amorphous In-Ga-Zn oxide (In:Ga:Zn = 1:2:1), O atom (bonded to 1 In, 2 Ga and 1 Zn; to 2 In, 1 Ga and 1 Zn without the defect; 2.36 Å from the defect) at an O vacancy with one H 3.9 Å away (charge -1; as H on metal; the missing O was bonded to 1 In and 2 Ga; the metals nearest to the vacant site are In at 1.4 Å, Ga at 1.7 Å, Zn at 2.2 Å, Ga at 2.8 Å and Zn at 3.6 Å) / LAK on r²SCAN geometries (remark: such values missed their lab check; a learned potential made the glass; metals trap two of the electrons, and in HSE06 such forms are almost never as stable as charge +1; the sign means little, as η is near 1) / ¹⁷O C_Q -4.18 MHz
MoCl5 adsorbed on an α-cristobalite SiO2(101) slab carrying 4.9 F per nm², not dissociated, surface concentration 0.61E14 cm-2 / r²SCAN+rVV10 (remark: not checked against measurements) / adsorption energy (negative if bound) -0.51 eV
acetylacetone (enol) adsorbed on bare anatase TiO2(001), not dissociated, surface concentration 0.78E14 cm-2 / r²SCAN+rVV10 (remark: the real surface's reconstruction is left out; the surface is metastable, as it has a lower form; at best metastable, as a reacted form is lower in r2SCAN+rVV10; a bond of the surface opens) / Bader net charge on the adsorbed molecule or its fragments 0.06 e / change in vacuum level on adsorption -0.37 eV
HfF4(100) with one added HfF4 unit, reaction Hf* + 4 F* + 3 Si(CH3)3(OCH3)(g) → HfF(OCH3)3(g) + 3 SiF(CH3)3(g) at the added Hf atom (originally bonded to 6 F), 1.52 nm² cell / HSE06-D3(BJ)//r²SCAN+rVV10 (remark: r2SCAN+rVV10 missed its lab check on which materials etch) / overall reaction energy per atom removed 1.35 eV
bare (110)-oriented Mo, band of the C-C stretch of CH bonded to two C and Co (the lower in wavenumber of 2 such; one mode per cell) at the reacting site after the step CoCp(CO)2 → Co(C5H5)(CO)* + CO*, slab model with a cell area of 1.1 nm² / PBEsol (remark: the product may have lower forms) / average bond length for the stretching mode 1.432 Å
cubic TiN (Fm-3m), under (111)[11-2] shear, all other stress components relaxed / r2SCAN (remark: not checked against measurements; in r2SCAN an instability sets in before the peak) / engineering shear strain at peak shear stress 45.5 %
formation of cyclo[CCHCHCHCH]* and H* from cyclo[CCH2CHCHCH]* on the HfN(100) facet with Hf/N termination / RPBE//rev-vdW-DF2 / ETS − EIS, with the adsorbed reactant as initial state 0.60 eV
diamond (C), silicon-carbon pair (Si(C)–C(i)), charge +1, spin 1/2, about Cs symmetry, nucleus: C with 4 C at 1.36 to 1.54 Å, 2.31 Å from the atom with the most spin / PBEsol on HSE06 geometries / carbon-13 contact hyperfine coupling 34.5 MHz / dipolar ¹³C hyperfine coupling constant T (A∥ = a_iso + 2T) 2.91 MHz / Voronoi spin population of the atom 0.019 electrons
ordered Hf0.5Zr0.5O2 (Pc), tantalum-hydrogen pair (Ta(Hf)–H(i)), total magnetic moment 1 μB for q = -1 and 0 μB for q = -2, metastable configuration at q = -1 / r2SCAN (remark: such barriers missed their lab check, and real ones can be far lower) / classical electron trapping barrier from configuration-coordinate potential energy curves, defect charge -1 before capture 0.05 eV / electron capture barrier from Marcus theory (initial charge state -1) 0.05 eV
monoclinic HfO2 (P2_1/c), tungsten-vacancy pair (W(Hf)–V(Hf)), spin state with total moment 2 μB for defect charge +2 and 1 μB for defect charge +1 / HSE06 (remark: the same atoms are lower as another defect; the pair isn't bound at some charges; from an extrapolated curve; such values missed their lab check) / ΔE_rel at q = +2, initial geometry q = +1 1.43 eV / Huang–Rhys factor in charge state +2, starting from the geometry of charge state +1 45
amorphous mixed oxide of indium, gallium and zinc in the atomic proportions 4:1:1, O atom (of a hydroxyl; neighbours In at 2.16 Å (which has 6 O), In at 2.32 Å (6 O), In at 2.48 Å (6 O); H at 0.983 Å; 0.98 Å from the defect) at interstitial H (charge -1; as a hydroxyl; nearest metals In at 2.5 Å, In at 2.5 Å, Zn at 2.5 Å, In at 2.8 Å and In at 3.0 Å) / HSE06 ΔSCF on r²SCAN geometries (remark: a learned potential made the glass; metals trap two of the electrons, and in HSE06 such forms are almost never as stable as charge +1; includes a lasting rearrangement of the glass; without the cell's charged background, about 0.2 eV higher per unit of positive charge) / O 1s chemical shift in binding energy, referenced to the average of all O sites in the defect-free film 1.09 eV
otherwise adsorbate-free AlN(10-10), reaction NH3(g) + Cl* → NH2* + HCl(g) (exchange with a surface group; the molecule's H atom bonds to the surface group's Cl atom, and the rest of the molecule stays on the surface) at a surface Al atom, H adsorbed on a neighboring N atom, simulation cell of 1.23 nm² / HSE06-D3(BJ)//r²SCAN+rVV10 (remark: not checked against measurements) / initial-state adsorption energy ΔE_ads (negative if energetically favourable) -2.20 eV / reaction energy from separated reactants to separated products 1.46 eV / relative energy of the adsorbed product state before desorption (separated reactants = 0) 0.63 eV / ΔE for desorption of the volatile product 0.84 eV
bare Si(100), with buckled dimers (p(2×2)), one impact of a neutral 50 eV Ar atom, incident along the normal, on a line that passes 1.31 Å from Si 0.7 Å below the top and 0.90 Å from Si 1.4 Å below the top, slab at 0 K / r²SCAN+rVV10 on r²SCAN geometries (remark: not checked against measurements; the slab is thin for this impact; not converged with the k-mesh; one trajectory, not a mean) / total-energy difference, final state (relaxed slab, departed species at rest) minus initial state (undisturbed slab, free projectile) 7.89 eV
luzonite-type Ga0.75Al0.25As, manganese replacing gallium (Mn(Ga)), ordered phase of the alloy / DD-RSH-CAM (remark: a further charge may be stable; this method missed its lab check) / max. stable charge state q 0.00 e / lowest stable defect charge state -1 e
hexagonal 2H-MoTe2 (P63/mmc) with Mo sites 2% occupied by V (2.6×10²⁰ dopants/cm³), non-SOC calculation, bulk layered phase, ordered array of charge-neutral dopants, undoped lattice constants from r2SCAN+rVV10 / LAK on r²SCAN+rVV10 geometries (remark: not checked against measurements) / ratio of free-hole concentration to dopant concentration 1
Si0.5Ge0.5(100)-2×1 with one H saturating the dangling bond of each dimer atom, etch step (*Ge)2(*SiH)Ge• + F2(g) → (*Ge)2(*SiH)GeF + F(g) (the dangling bond taking F from F2), lateral cell size: 1.22 nm² / r²SCAN+rVV10 (remark: not checked against measurements; one random arrangement of the alloy; other bonds change too) / reaction energy from separated reactants to separated products -3.21 eV / relative energy of the adsorbed product state (separated reactants = 0) -6.83 eV / energy required to desorb the volatile reaction product 3.63 eV
carbon substituting for oxygen together with added hydrogen near the amorphous Al2O3/amorphous InGaZn4O7 interface, z = 6.6 Å into amorphous InGaZn4O7, with z = 0 at interface 1 / HSE06 (remark: one site in one model; a nearby site is lower; a lower state of another sort isn't counted; includes a wider rearrangement of the stack; an unsure charge correction; the passivant doesn't stay bonded at the defect; its depth differs with its charge; not checked against measurements) / H dissociation energy to interstitial H 6.9 Å into a-InGaZn4O7, EF at the VBM of a-InGaZn4O7 -0.43 eV / Eb(H) referenced to H interstitial 6.9 Å inside a-InGaZn4O7, bound > 0, EF = midgap of a-InGaZn4O7 -0.43 eV
the aqueous oxidation of the Si-Si bond of Si(OH)2-Si on an edge of a ten-atom cage cut from silicon and capped with H, as on a (100) face (a cluster model of silicon) by H2SO5, 3 further explicit waters, etchant at 1 mol/L, its parts already together, multistep oxidation / LC-ωPBE-D3(BJ)/SMD//B3LYP-D4 (remark: this method missed its lab check; the change with temperature is unreliable) / log10 of the pseudo-first-order Eyring rate constant per bond in s⁻¹ at 80 °C and 1 mol/L preassociated etchant -3.1 / log10 of the pseudo-first-order Eyring rate constant per bond in s⁻¹ at 130 °C and 1 mol/L preassociated etchant -2.5
TiAlN2 (I41/amd), S trapped at a vacancy of Ti / r2SCAN (remark: not checked against measurements; the small cell strains the interstitial, raising its energy; the lone vacancy reconstructs, with one Al atom moved from its own site to a site of Ti) / common logarithm of the vacancy content per matrix atom that puts half of the S in S–vacancy complexes at 100 °C -18.7 / common logarithm of the vacancy content per matrix atom that puts half of the S in S–vacancy complexes at 400 °C -10.3 / common logarithm of the vacancy content per matrix atom that puts half of the S in S–vacancy complexes at 800 °C -6.4
monoclinic ZrO2 (P21/c), Ga on Zr's site next to Hf on Zr's site, charge -1, atom: O with 1 Zr at 2.02 Å, 1 Hf at 2.04 Å and 1 Ga at 2.05 Å, 2.0 Å from the defect / r2SCAN / O Bader charge q (ground state) -1.29 e / change in O Bader charge relative to the perfect crystal 0.01 e
zinc-blende GaAs (F-43m), arsenic-hydrogen pair (As(Ga)–H(i)), total magnetic moment 0 μB for q = +1 and 1 μB for q = 0, metastable configuration at q = +1 / HSE06 (remark: one charge is never the lowest (negative U)) / mass-weighted atomic displacement between the relaxed +1 and 0 charge states 1.52 amu^½ Å / maximum ionic displacement between the +1 and 0 charge states 0.06 Å
4H-SiC (P63mc), vacancy of Si next to interstitial F, on the hexagonal site of Si, net spin 0 μB at charge +1 and 1 μB at charge 0 / DD-r²SCAN (remark: the same atoms are lower as another defect; the spin is unsure; such values missed their lab check) / PL FWHM (0 K, electron capture, initial charge +1) 0.37 eV
NO on bare tetragonal rutile SnO2(110), not dissociated, surface concentration 0.78E14 cm-2 / r²SCAN+rVV10 (remark: a self-trapped state could be lower; the gap nearly closes, so it's sensitive to the cell and method) / minimum N-O distance between adsorbate N and surface O 1.56 Å / largest N-O bond length change upon adsorption -0.009 Å
clean RuAl(110), ordered monolayer of the phosphonic acid C8H19O3P (R-PO(OH)2 → RPO3H* + ½ H2, R = octyl) / r²SCAN+rVV10 on rev-vdW-DF2 geometries (remark: not checked against measurements; r2SCAN+rVV10's magnetism here may be an artefact; a small difference, which magnifies errors) / ΔE per added molecule (3.19 → 3.99 molecules/nm², ΔE < 0 favorable) -2.6 eV